Compound & Symmetry & Method & Remark & In$_3$GaP$_4$–Al$_3$GaP$_4$ mixing energy (Pm endmembers as reference) [meV atom⁻¹] \\
\hline
ordered Al$_{0.25}$In$_{0.5}$Ga$_{0.25}$P & Pm, No. 6 & LDA & doubtful: it includes the strain energy of another functional's geometry & -2.894 \\